Simulation summary

With ωB97M-V/C-PCM//B3LYP-D4, we obtain for the Si-Si oxidation step for Si in HCl/H2O2/H2O solution (cluster model: Si(SiH3)(OH)2-SiH3) (3 extra waters included explicitly, relative to the preassociated etchant at 1 M, multistep oxidation path) (remark: this method missed its lab check; the change with temperature is unreliable) a log10 of the per-bond transition state theory rate in s⁻¹ at 80 °C with 1 M preformed etchant complex of -1.2.
Calculations on the aqueous cleavage of the Si-O bond of Si(OH)3-OSiH3 (a cluster model of SiO2) by HF with HCl (3 further explicit waters, etchant at 1 mol/L, its parts already together, associative path) with PBE0-D3(BJ)/SMD//B3LYP-D4 (remark: this method missed its lab check; the change with temperature is unreliable) yield a log10 of the per-bond transition state theory rate in s⁻¹ at 80 °C with 1 M preformed etchant complex of 2.3.
With LC-ωPBE-D3(BJ)/SMD//B3LYP-D4, we obtain for the aqueous cleavage of the Ge-Ge bond of GeH(GeH3)F-GeH3 (a cluster model of germanium) by water (3 further explicit waters, in pure water, associative path) (remark: this method missed its lab check; the change with temperature is unreliable; ωB97M-V's barriers for Ge and SiGe are far above those from measured etch rates) a base-10 logarithm of the per-bond Eyring rate (s⁻¹) in neat water at 80 °C of -10.9 and a base-10 logarithm of the per-bond Eyring rate (s⁻¹) in neat water at 160 °C of -8.0.
With PBE0-D3(BJ)/SMD//B3LYP-D4, we obtain for the splitting of the Si–Si linkage of SiH3-SiH3 (a cluster representing silicon) by HF dissolved in water (explicit solvation by 3 further H2O, 1 mol dm⁻³ etchant, by an associative mechanism) (remark: this method missed its lab check; the change with temperature is unreliable) a log10 of the reaction rate per bond in 1/s from the Eyring equation at 80 °C with 1 M etchant of -4.3.
With LC-ωPBE-D3(BJ)/SMD//B3LYP-D4, we obtain for Si–N bond cleavage in Si(CH2SiH3)(OH)2-NHSiH3 (a cluster model of SiCN) by HF2⁻ in aqueous solution (explicit solvation by 3 further H2O, 1 mol dm⁻³ etchant, by an associative mechanism) (remark: this method missed its lab check; the change with temperature is unreliable; ωB97M-V's Si-N barriers are far below those from measured etch rates) a log10 of the reaction rate per bond in 1/s from the Eyring equation at 80 °C with 1 M etchant of 1.2.
Calculations on the aqueous cleavage of the W-O bond of WO2(OH)-OWO2OH (a cluster model of WO3) by water (3 further explicit waters, in pure water, hydrolysis) with LC-ωPBE-D3(BJ)/SMD//B3LYP-D4 (remark: this method missed its lab check; the change with temperature is unreliable; the metal has fewer neighbors than in many solids, so may react far more easily than its film; the metal may hold too few waters; ωB97M-V's barriers on metals are below measured ones; forms with a further bridge, which can be much lower, were left out) yield a base-10 logarithm of the per-bond Eyring rate (s⁻¹) in neat water at 80 °C of 5.2 and a base-10 logarithm of the per-bond Eyring rate (s⁻¹) in neat water at 160 °C of 6.5.
With ωB97M-V/C-PCM//B3LYP-D4, we obtain for Si–O bond cleavage in Si(OSiH3)(OH)2-OSiH3 (SiO2 cluster model) by HF with acetic acid in aqueous solution (1 M pre-complexed etchant, +3 explicit H2O, associative route) (remark: this method missed its lab check; the change with temperature is unreliable) a log10 of the per-bond transition state theory rate in s⁻¹ at 80 °C with 1 M preformed etchant complex of 1.5.
With r2SCAN-D4/SMD//B3LYP-D4, we obtain for the aqueous cleavage of the Si-O bond of Si(OH)-O at a bridgehead of the cage Si(OSiH2O)3SiH (a cluster model of SiO2) by HF (explicit solvation by 3 further H2O, 1 mol dm⁻³ etchant, by an associative mechanism) (remark: this method missed its lab check; the change with temperature is unreliable) a log10 of the reaction rate per bond in 1/s from the Eyring equation at 80 °C with 1 M etchant of 3.2.
Calculations on the aqueous cleavage of the Si-H bond of Si(AsH2)(SiH3)(OH)-H (a cluster model of silicon with arsenic) by HF (explicit solvation by 3 further H2O, 1 mol dm⁻³ etchant, by an associative mechanism) with ωB97M-V/C-PCM//B3LYP-D4 (remark: this method missed its lab check; the change with temperature is unreliable) yield a log10 of the reaction rate per bond in 1/s from the Eyring equation at 80 °C with 1 M etchant of 1.0.
Calculations on Si-H bond cleavage in Si(GeH3)F2-H (SiGe cluster model) by aqueous HF2⁻ (explicit solvation by 3 further H2O, 1 mol dm⁻³ etchant, by an associative mechanism) with PBE0-D3(BJ)/SMD//B3LYP-D4 (remark: this method missed its lab check; the change with temperature is unreliable) yield a log10 of the reaction rate per bond in 1/s from the Eyring equation at 80 °C with 1 M etchant of 6.8.
With r2SCAN-D4/SMD//B3LYP-D4, we obtain for the aqueous cleavage of the Sn-O bond of Sn(OH)3-OSi(OH)3 (a cluster model of a silicate of Sn) by acid hydrolysis with H3O⁺ (3 further explicit waters, etchant at 1 mol/L, hydrolysis) (remark: this method missed its lab check; the change with temperature is unreliable; the metal has fewer neighbors than in many solids, so may react far more easily than its film; the metal may hold too few waters; ωB97M-V's barriers on metals are below measured ones; forms with a further bridge, which can be much lower, were left out) a log10 of the reaction rate per bond in 1/s from the Eyring equation at 80 °C with 1 M etchant of 6.1 and a log10 of the reaction rate per bond in 1/s from the Eyring equation at 160 °C with 1 M etchant of 7.3.
With LC-ωPBE-D3(BJ)/SMD//B3LYP-D4, we obtain for aqueous Ge-O scission with F⁻ as the etching species (Ge(OH)F2-OGe(OH)3 cluster for GeO2) (explicit solvation by 3 further H2O, 1 mol dm⁻³ etchant, by an associative mechanism) (remark: this method missed its lab check; the change with temperature is unreliable) a log10 of the reaction rate per bond in 1/s from the Eyring equation at 80 °C with 1 M etchant of 9.3.
Calculations on the aqueous cleavage of the Ge-S bond of GeH2(OH)-SGeH3 (a cluster model of GeS2) by OH⁻ (3 further explicit waters, etchant at 1 mol/L, associative path) with PBE0-D3(BJ)/SMD//B3LYP-D4 (remark: this method missed its lab check; the change with temperature is unreliable) yield a log10 of the reaction rate per bond in 1/s from the Eyring equation at 80 °C with 1 M etchant of 4.2.
Calculations on the aqueous reaction of water with the ZrO2 model cluster Zr(OH)3-OZr(OH)3 that breaks the Zr–O bond (hydrolysis pathway, in pure water, 3 extra water molecules treated explicitly) with r2SCAN-D4/SMD//B3LYP-D4 (remark: this method missed its lab check; the change with temperature is unreliable; the metal has fewer neighbors than in many solids, so may react far more easily than its film; the metal may hold too few waters; ωB97M-V's barriers on metals are below measured ones; forms with a further bridge, which can be much lower, were left out) yield a base-10 logarithm of the per-bond Eyring rate (s⁻¹) in neat water at 80 °C of 6.0 and a base-10 logarithm of the per-bond Eyring rate (s⁻¹) in neat water at 160 °C of 7.1.
With PBE0-D3(BJ)/SMD//B3LYP-D4, we obtain for the aqueous cleavage of the Si-P bond of SiH2(OH)-PH2 (a cluster model of phosphorus-doped silicon) by OH⁻ (explicit solvation by 3 further H2O, 1 mol dm⁻³ etchant, by an associative mechanism) (remark: this method missed its lab check; the change with temperature is unreliable) a log10 of the reaction rate per bond in 1/s from the Eyring equation at 80 °C with 1 M etchant of 4.1.
With PBE0-D3(BJ)/SMD//B3LYP-D4, we obtain for the reaction of H2SO4(aq) with the low-k SiOCH model cluster Si(CH3)3-OSiH3 that cleaves the Si–O bond (microsolvated by 3 additional H2O, c(preassociated etchant) = 1 mol/L, direct path without an adduct) (remark: this method missed its lab check; the change with temperature is unreliable) a log10 of the per-bond transition state theory rate in s⁻¹ at 80 °C with 1 M preformed etchant complex of -3.1 and a log10 of the per-bond transition state theory rate in s⁻¹ at 160 °C with 1 M preformed etchant complex of -1.6.